DFT results

When the reactant complex of the gas-phase abstraction Ni(tmeda)Cl2 + F → Ni(CH3N(CH3)CH2CHN(CH3)CH3)Cl2 + HF (doublet; tmeda: tetramethylethylenediamine) is calculated with r²SCAN-D4//ωB97X-D3(BJ) (remark: not checked against measurements; spin-contaminated), the enthalpy at 298 K relative to the separated reactants is -256.9 kJ/mol.

When the gas-phase ligand exchange HfH2I2 + AlH3 → HfH3I + AlH2I is calculated with collision-limit rate theory on ωB97M-V//ωB97X-D3(BJ) (remark: not checked against measurements; no saddle was found, and the real rate may be far lower; the pair may be trapped as a complex), the log10 of an upper bound on the rate constant in cm³ molecule⁻¹ s⁻¹ (100 °C, high-pressure limit) is -15.6, the log10 of an upper bound on the rate constant in cm³ molecule⁻¹ s⁻¹ (200 °C, high-pressure limit) is -14.1, the log10 of an upper bound on the rate constant in cm³ molecule⁻¹ s⁻¹ (300 °C, high-pressure limit) is -13.1 and the log10 of an upper bound on the rate constant in cm³ molecule⁻¹ s⁻¹ (400 °C, high-pressure limit) is -12.4.

We ran HSE on the phosphorus-magnesium pair (P_Si–Mg_Si) in 4H-silicon carbide (4H polytype, charge 0, spin 1/2, on the quasi-cubic site of Si and the quasi-cubic site of Si, about C1 symmetry, nucleus: C with 4 Si at 1.88 to 1.90 Å, 2.87 Å from the atom with the most spin) and found that its principal ¹³C hyperfine value (smallest in size) is 9.50 MHz, its principal ¹³C hyperfine value (middle in size) is 9.63 MHz, its principal ¹³C hyperfine value (largest in size) is 28.6 MHz and its core-polarization part of the isotropic ¹³C hyperfine coupling is -6.74 MHz.

When the fluorine-strontium pair (F_i–Sr_Zr) in monoclinic zirconia (P2_1/c) (charge -3, atom: F with 3 Zr at 2.23 to 2.80 Å, 8 O at 2.39 to 2.85 Å and 1 Sr at 2.49 Å, part of the defect) is calculated with r²SCAN, the Bader charge of F (ground state) is -0.81 e.

We ran r²SCAN with half a core hole on the O atom (of those within 4 Å) whose 1s level changes most at an O vacancy (charge +2) in amorphous Ga2O3 (remark: such values missed their lab check; a learned potential made the glass; some sites aren't minima in HSE06; some sites include a lasting rearrangement of the glass) and found that its centroid of the O K-edge absorption (over 528 to 548 eV, with 1 eV broadening, calibrated to ZnO's measured peak, mean over 39 sites) is 539.18 eV, its centroid of the O K-edge absorption (over 528 to 548 eV, with 1 eV broadening, calibrated to ZnO's measured peak, lowest of 39 sites) is 538.68 eV, its centroid of the O K-edge absorption (over 528 to 548 eV, with 1 eV broadening, calibrated to ZnO's measured peak, highest of 39 sites) is 539.62 eV, its scatter (1σ) of the centroid of the O K-edge absorption (over 39 sites) is 0.24 eV, its centroid of the O K-edge absorption (over 528 to 548 eV, with 1 eV broadening, calibrated to ZnO's measured peak, mean over the 34 sites where it's bonded to 3 Ga) is 539.21 eV and its centroid of the O K-edge absorption (over 528 to 548 eV, with 1 eV broadening, calibrated to ZnO's measured peak, mean over the 3 sites where it's bonded to 4 Ga) is 538.95 eV.

When a 3-atom cluster of zinc on an α-cristobalite SiO2(101) slab terminated with 4.9 single silanols nm⁻² (putative global minimum, unreacted with the surface) is calculated with GGA-PBEsol (remark: the same calculation in r2SCAN+rVV10 missed its lab check), the binding energy per atom against isolated adatoms (positive if bound) is 0.19 eV, the energy to detach one atom as an isolated adatom is 0.42 eV, the energy per atom relative to the bulk metal is 1.33 eV and the binding energy per atom against free atoms (positive if bound) is 0.25 eV.

We ran TASK on r²SCAN geometries on R3m-phase InGaZnO4 doped on the O site at Br/(Br + O) = 2.78 at.% (1.4×10²¹ Br atoms/cm³) (Ga and Zn on distinct layers, neutral supercell dopants, site coordinated by 1 Ga + 3 Zn, host r2SCAN lattice constants, m site symmetry, SOC neglected) (remark: the same calculation in HSE06 missed its lab check) and found that its rise of the absorption edge (undoped host with as many electrons in rigid bands) is 1.265 eV, its optical effective mass (undoped host with as many electrons in rigid bands) is 0.476 m_e and its unscreened plasma energy (undoped host with as many electrons in rigid bands) is 1.99 eV.

When the reaction Rh(acac)(CO)2* → Rh(CH3C(O)CHC(CH2)O)(CO)2* + H* on Rh(211) precovered with 1.7 acac per nm² (1.78 nm² cell, acac: acetylacetonate) is calculated with optB88-vdW//rev-vdW-DF2 (remark: the same calculation in rev-vdW-DF2 missed its lab check on clean surfaces' barriers; it binds differently on the clean surface), the energy of the transition state less that on the clean surface, both relative to the gas is 1.32 eV.

When a single cobalt adatom on Mo(110) whose surface layer is a quarter Bi is calculated with r²SCAN+rVV10 (remark: a lower site may have been missed; functionals disagree on its spin; the added element's arrangement is assumed), the distance to the nearest Mo atom (at the easiest hop's saddle) is 2.38 Å, the height above the clean surface's outermost atom (at the easiest hop's saddle) is 1.35 Å, the Bader charge (at the easiest hop's saddle) is 0.08 e and the magnitude of its Hirshfeld spin moment (at the easiest hop's saddle) is 2.05 μB.

When the etch step *TiF2 + *O + HF(g) + H2O(g) → *TiF2-F + *O-H + H2O(g) (HF splitting its H-F bond over TiF2 and O, with H2O as the proton's relay) on fluorinated rutile TiO2(110) surface with 5.2 terminal and 5.2 bridging F atoms per nm² (1.15 nm² cell, site where one titanium atom initially has bonds of 1.86, 1.90, 1.90 and 2.02 Å to oxygen and 1.97 and 1.97 Å to fluorine) is calculated with ωB97M-V//r²SCAN+rVV10 (remark: not checked against measurements; a better way to the gas may need less; sensitive to the slab's thickness; the product is barely a minimum; the surface is metastable, as it has a lower form), the desorption energy of the gaseous product is 0.58 eV.

We ran transition-state theory with Eckart tunneling on PW6B95-D3(BJ)//ωB97X-D3(BJ) on the gas-phase protolysis GaClF2 + HCl → GaCl2F + HF (remark: the same calculation in ωB97M-V missed its lab check on rates; overstated, as the saddle lies below the reactants) and found that its log10 of the rate constant in cm³ molecule⁻¹ s⁻¹ (100 °C, high-pressure limit) is -9.8, its log10 of the rate constant in cm³ molecule⁻¹ s⁻¹ (200 °C, high-pressure limit) is -10.4, its log10 of the rate constant in cm³ molecule⁻¹ s⁻¹ (300 °C, high-pressure limit) is -10.8 and its log10 of the rate constant in cm³ molecule⁻¹ s⁻¹ (400 °C, high-pressure limit) is -11.0.

We ran r²SCAN+rVV10 on orthorhombic Pca2_1 Hf0.5Zr0.5O2 with Al and Ti on 6.25% and 3.12% of the cation sites and compensating V_O on 1.56% of the O sites (mechanically free, single SQS configuration Zr15Hf14Al2TiO63, uniform polarization flip, spacer layers turn polar and polar layers turn into spacers) (remark: this method missed its lab check; real films switch at far lower fields) and found that its intrinsic coercive field from the path's steepest slope (forward) is 7.3 MV/cm and its intrinsic coercive field from the path's steepest slope (backward) is 5.9 MV/cm.

We ran RPBE on BaTiO3 (P4mm) (tetragonal perovskite structure, in tension along [111], other stresses relaxed) (remark: in r2SCAN the structure is unstable, or nearly so, even before it's strained; the structure may change to another form before the highest stress) and found that its true tensile stress (at 12.5% tensile strain) is 6.05 GPa and its true tensile stress (at 15% tensile strain) is 5.87 GPa.

We ran HSE06 at r²SCAN's lattice on the vacancy-phosphorus pair (V_Si–P_Ge) in zinc blende Si0.5Ge0.5 (F-43m) (an ordered alloy, charge +1, C3v symmetry, local vibrational mode: the only one, 2-fold degenerate) and found that its harmonic wavenumber (64-site cell, one k-point) is 452 cm-1.

When a Zn atom (bonded to 4 O; 3.34 Å from the defect) at an O vacancy holding one H (charge -1; as H on metal; the missing O was bonded to 2 In and 2 Zn; nearest metals Zn at 1.8 Å, In at 1.8 Å, Zn at 2.3 Å, In at 2.3 Å and Zn at 3.3 Å) in non-crystalline In-Zn oxide of metal composition In:Zn = 2:1 is calculated with HSE06 on r²SCAN geometries (remark: such values missed their lab check; a learned potential made the glass; the structure isn't a minimum in HSE06; it may ionize in a larger cell; metals trap two of the electrons, and in HSE06 such forms are almost never as stable as charge +1; the sign means little, as η is near 1), the quadrupole coupling C_Q of ⁶⁷Zn is 22.4 MHz.

When an O atom (bonded to 2 In and 2 Ga; 3.63 Å from the defect) at an O vacancy holding one H (charge -1; as H on metal; the missing O was bonded to 2 In and 1 Ga; nearest metals Ga at 1.5 Å, In at 2.0 Å, In at 2.6 Å, In at 3.2 Å and Ga at 3.2 Å) in non-crystalline In-Ga oxide of metal composition In:Ga = 2:1 is calculated with HSE06 on r²SCAN geometries (remark: such values missed their lab check; a learned potential made the glass; it may ionize in a larger cell; metals trap two of the electrons, and in HSE06 such forms are almost never as stable as charge +1; the sign means little, as η is near 1), the quadrupole coupling C_Q of ¹⁷O is 2.21 MHz.